Calculated properties

clean GaN (11-20) facet, neutral S atom on N's site, 1.14 nm² surface cell
functional: r²SCAN+rVV10
remark: this method missed its lab check; may include the trapping of the dopant's carrier
segregation energy from the fifth atomic layer to the top atomic layer (negative if favourable): -2.62 eV
segregation energy from the fifth atomic layer to the second atomic layer (negative if favourable): -1.13 eV
segregation energy from the fifth atomic layer to the third atomic layer (negative if favourable): -0.53 eV
segregation energy from the fifth atomic layer to the fourth atomic layer (negative if favourable): -0.26 eV

clean GaN(11-20), neutral B atom on Ga's site, 1.14 nm² cell
functional: rev-vdW-DF2//r²SCAN+rVV10
remark: r2SCAN+rVV10 missed its lab check
segregation energy from the fifth atomic layer to the top atomic layer (negative if favourable): -1.86 eV
segregation energy from the fifth atomic layer to the second atomic layer (negative if favourable): -0.36 eV
segregation energy from the fifth atomic layer to the third atomic layer (negative if favourable): 0.00 eV
segregation energy from the fifth atomic layer to the fourth atomic layer (negative if favourable): -0.08 eV